Computed values

compound & symmetry & case & experiment & theory & remark & result \\
\hline
zirconium ditelluride & - & freestanding sheet & - & DFT (PBE) & - & lowest zone-center optical phonon frequency (negative if imaginary) 94.85 cm⁻¹ \\
tetragonal tin dioxide & P4$_2$/nmc & - & SnO2 (rutile, P42/mnm): highest zone-centre phonon 777 cm⁻¹ (single crystal, B2g mode) & rigid-ion Morse (force field) & without LO-TO splitting & highest Γ-point phonon frequency 763 cm⁻¹ \\
tetragonal KScNb$_2$O$_6$ (potassium scandium niobium oxide) & P4/mmm & - & - & hybrid DFT (HSE06) & - & calculated band-gap energy 0.0 eV \\
trigonal CdZnO$_2$ (cadmium zinc oxide) & P3m1 & +1.5% biaxial strain in the (10-10) plane, other dimensions held & - & DFT (PBEsol) & - & E$_{strained}$ − E$_{unstrained}$ 4.762 meV per atom; mean biaxial stress (tension positive) 3.809 GPa \\
trigonal Mg$_3$CdS$_3$Te & P3m1 & +2% biaxial strain in the (0001) plane & - & DFT (PBEsol) & - & volume per atom 26 A^3/atom \\
tetragonal Cd$_4$HgSe$_5$ (cadmium mercury selenide) & I$\bar{4}$m2 & - & - & PBEsol+D3(BJ) & - & volume per atom 28 A^3/atom \\
SnPbGa2P2As2 & Cm & - & - & DFT (PBE) & - & density of states N(E) averaged over approximately E$_F$ ± 0.4 eV 0.334 states/eV per atom \\
Pb6SeTe5 & C2/m & +2.4% biaxial strain in the (100) plane & - & DFT (PBEsol) & - & calculated E$_g$^dir 0.698 eV \\